{"formula": "Ga₂S₂Se", "sg": "I4₁md", "xc": "PET-OMAD-S (machine-learned potential)", "elastic constant C44 [GPa]": 22.15, "highest zone-centre vibration of the computed cell [cm⁻¹]": 379.9, "Poisson's ratio (Hill average)": 0.207, "longitudinal speed of sound in a polycrystal [km/s]": 3.712, "transverse speed of sound in a polycrystal [km/s]": 2.256, "elastic Debye temperature [K]": 255.6}
{"formula": "Mg₃GeN₃", "sg": "R3̄", "xc": "PET-MAD-S 1.6 (machine-learned potential)", "elastic constant C44 [GPa]": 53.79, "Poisson's ratio (Hill average)": 0.099, "longitudinal speed of sound in a polycrystal [km/s]": 6.396, "transverse speed of sound in a polycrystal [km/s]": 4.266, "elastic Debye temperature [K]": 588.2}
{"formula": "CaLaPdCu", "sg": "F4̄3m", "xc": "DFT-PBEsol", "elastic constant C44 [GPa]": 25.29, "Poisson's ratio (Hill average)": 0.328, "longitudinal speed of sound in a polycrystal [km/s]": 3.855, "transverse speed of sound in a polycrystal [km/s]": 1.952, "elastic Debye temperature [K]": 231.5}
{"formula": "Ca₂PbTe₃", "sg": "P3̄m1", "xc": "PET-OMAD-S (machine-learned potential)", "elastic constant C44 [GPa]": 32.98, "Poisson's ratio (Hill average)": 0.245, "longitudinal speed of sound in a polycrystal [km/s]": 3.396, "transverse speed of sound in a polycrystal [km/s]": 1.974, "elastic Debye temperature [K]": 205.1}